Calculated properties

Calculations on the reaction of adsorbed hfac with adsorbed NH$_3$ to give adsorbed Hhfac and adsorbed NH$_2$ on Ru(0001) (Hhfac: hexafluoroacetylacetone (enol), hfac: hexafluoroacetylacetonate) with harmonic transition-state theory on r2SCAN+rVV10//rev-vdW-DF2 (remark: the same calculation in rev-vdW-DF2 missed its lab check on barriers; a lower minimum lies just before the saddle) yield a log10 of the forward reaction rate per site in s⁻¹ at unit coverages and 200 °C of 3.2, a log10 of the forward reaction rate per site in s⁻¹ at unit coverages and 300 °C of 4.7 and a log10 of the forward reaction rate per site in s⁻¹ at unit coverages and 400 °C of 5.8.